Simulation summary

* NiAu2Cu5 (Pmmm), on the lattice of NiZn2Cu5: SG4 N(E) within ~0.2 eV of EF 0.380 states/eV per atom
* AgSe (#87), +2.4% uniaxial strain along [001], other dimensions held: TASK N(E) within ~0.2 eV of EF 0.335 states/eV per atom
* K₂BaIrO₅ (#71): PBEsol N(E) within ~0.2 eV of EF 0.705 states/eV per atom
* HfNbSeTe₃ (#6): r²SCAN+rVV10 N(E) within ~0.2 eV of EF 0.503 states/eV per atom, Hill-averaged shear modulus GH 23.14 GPa, E_VRH 55.88 GPa, VRH Poisson's ratio 0.208
* Nb2VNi (Ama2): r2SCAN N(E) within ~0.2 eV of EF 1.283 states/eV per atom
* VAsSiO (Pmma), on the lattice of CrAsSiO: PBEsol+SOC N(E) within ~0.2 eV of EF 0.561 states/eV per atom, highest spin moment of any atom 1.216 μ_B, largest absolute orbital contribution to an atom's magnetic moment 0.029 μ_B
* Zr₂CoSi₂ (#71): MS1 N(E) within ~0.2 eV of EF 0.547 states/eV per atom
* Sc₄Ru (#87): r2SCAN N(E) within ~0.2 eV of EF 1.007 states/eV per atom